Computed values

Q: What does DFT (LDA) give for SnAu2BaS2Se2 [#5] (constrained to the BaAg2SnS2Se2 lattice)?
A: The electronic density of states near the Fermi level (within about 0.2 eV) is 0.024 states/eV per atom.

Task: estimate the DFT-PBEsol result for scandium monotelluride [#187].
Answer: electronic density of states near the Fermi level (within about 0.2 eV) 1.313 states/eV per atom, average band velocity magnitude at EF 2.607 10⁵ m/s, Drude plasma energy ħω_p averaged over directions 3.597 eV, Drude ħω_p (ab-plane component) 3.699 eV, intraband plasma energy for polarisation parallel to the c axis 3.384 eV and ρ × λ (directional average) 12.04 10⁻¹⁶ Ω m²

Q: What does WC give for PtMgLaGe2 [#119] (constrained to the SrMgPtGe2 lattice)?
A: The electronic density of states near the Fermi level (within about 0.2 eV) is 0.262 states/eV per atom.

Task: estimate the DFT-PBEsol result for Si4Ge3Sn [#8] ((001) in-plane biaxial strain of -3%).
Answer: electronic density of states near the Fermi level (within about 0.2 eV) 0.076 states/eV per atom, elastic strain energy 17.15 meV atom⁻¹ and average in-plane stress (tensile positive) -4.013 GPa

Task: estimate the TM result for C15 Co2Zr.
Answer: electronic density of states near the Fermi level (within about 0.2 eV) 1.257 states/eV per atom

Q: What does LAK give for Al2Co3Ge2 [#71] (+1% (100) biaxial strain, out-of-plane dimension fixed)?
A: The electronic density of states near the Fermi level (within about 0.2 eV) is 0.401 states/eV per atom.

Q: What does DFT (LDA) give for GaRh2BaAs [#107] ((100) in-plane biaxial strain of +1%)?
A: The electronic density of states near the Fermi level (within about 0.2 eV) is 0.307 states/eV per atom, the elastic strain energy is 1.357 meV atom⁻¹ and the average in-plane stress (tensile positive) is 1.220 GPa.

Task: estimate the DFT-r2SCAN result for GaCuPdIr [#216].
Answer: electronic density of states near the Fermi level (within about 0.2 eV) 0.338 states/eV per atom and average band velocity magnitude at EF 5.890 10⁵ m/s

Task: estimate the DFT (LDA) result for CuV3 [#65] (P = 5 GPa).
Answer: electronic density of states near the Fermi level (within about 0.2 eV) 0.852 states/eV per atom and average band velocity magnitude at EF 3.478 10⁵ m/s

Task: estimate the DFT-PBEsol result for tetragonal molybdenum monoboride ((100) in-plane biaxial strain of +0.8%).
Answer: electronic density of states near the Fermi level (within about 0.2 eV) 0.338 states/eV per atom, elastic strain energy 2.577 meV atom⁻¹ and average in-plane stress (tensile positive) 5.018 GPa

Q: What does revTPSS give for Al5N3PAs [Imm2]?
A: The electronic density of states near the Fermi level (within about 0.2 eV) is 0.043 states/eV per atom.

Q: What does DFT (LDA) give for ZnAgSr [#129]?
A: The electronic density of states near the Fermi level (within about 0.2 eV) is 0.562 states/eV per atom.

Task: estimate the DFT (LDA) result for Pt8Mn [#139].
Answer: electronic density of states near the Fermi level (within about 0.2 eV) 1.295 states/eV per atom, spin polarization around the Fermi energy 28.71 % and largest single-site spin moment (m_max) 3.461 μB

Task: estimate the HISS result for Hf3NbCN3 [Pmm2] (remark: doubtful: the k-mesh, or the interpolation on it, may be too coarse).
Answer: electronic density of states near the Fermi level (within about 0.2 eV) 0.231 states/eV per atom

Task: estimate the LAK result for Ti2HfC [#65].
Answer: electronic density of states near the Fermi level (within about 0.2 eV) 0.665 states/eV per atom and average band velocity magnitude at EF 3.232 10⁵ m/s

Task: estimate the DFT-PBEsol result for MoRh2Al [I4/mmm].
Answer: electronic density of states near the Fermi level (within about 0.2 eV) 0.947 states/eV per atom, average band velocity magnitude at EF 2.633 10⁵ m/s, spin polarization around the Fermi energy -1.96 %, Hill-averaged shear modulus GH 73.29 GPa, isotropic Young's modulus in the Voigt–Reuss–Hill (VRH) scheme 200.0 GPa and elastic stiffness coefficient c11 288.9 GPa

Q: What does DFT-PBEsol give for In3AgSr2 [#8]?
A: The electronic density of states near the Fermi level (within about 0.2 eV) is 0.511 states/eV per atom, the Hill-averaged shear modulus GH is 23.89 GPa, the isotropic Young's modulus in the Voigt–Reuss–Hill (VRH) scheme is 60.57 GPa, the Drude plasma energy ħω_p averaged over directions is 3.374 eV, the ρ × λ (directional average) is 22.93 10⁻¹⁶ Ω m² and the polycrystalline Poisson's ratio ν (Hill average) is 0.268.

Q: What does HSE03 give for Mo3Nb [#71]?
A: The electronic density of states near the Fermi level (within about 0.2 eV) is 0.390 states/eV per atom and the average band velocity magnitude at EF is 8.301 10⁵ m/s.

Q: What does DFT (LDA) give for Zr2WV3 [R-3m] (on the lattice of Zr2WMo3)?
A: The electronic density of states near the Fermi level (within about 0.2 eV) is 1.947 states/eV per atom.

Q: What does DFT-r2SCAN give for CuPtF6 [R-3] (-2% uniaxial strain along [0001])?
A: The electronic density of states near the Fermi level (within about 0.2 eV) is 0.648 states/eV per atom, the spin polarization around the Fermi energy is -100 %, the largest single-site spin moment (m_max) is 0.795 μB, the elastic strain energy is 0.841 meV atom⁻¹ and the uniaxial stress σ (positive in tension) is -1.051 GPa.

Q: What does DFT (LDA) give for CuHfSi2 [#129]?
A: The electronic density of states near the Fermi level (within about 0.2 eV) is 0.394 states/eV per atom.

Q: What does HSE12 give for Pb4Ge3Sn [#160]?
A: The electronic density of states near the Fermi level (within about 0.2 eV) is 0.127 states/eV per atom.

Q: What does WC give for Sc2ZnAl [P4/mmm] (+3% biaxial strain in the (110) plane, other dimensions held)?
A: The electronic density of states near the Fermi level (within about 0.2 eV) is 0.693 states/eV per atom and the average band velocity magnitude at EF is 3.363 10⁵ m/s.

Task: estimate the DFT-PBEsol result for PdZr2Ge [#123].
Answer: electronic density of states near the Fermi level (within about 0.2 eV) 0.873 states/eV per atom, average band velocity magnitude at EF 3.480 10⁵ m/s, Drude plasma energy ħω_p averaged over directions 4.749 eV, Drude ħω_p (ab-plane component) 5.196 eV, intraband plasma energy for polarisation parallel to the c axis 3.696 eV and ρ × λ (directional average) 9.694 10⁻¹⁶ Ω m²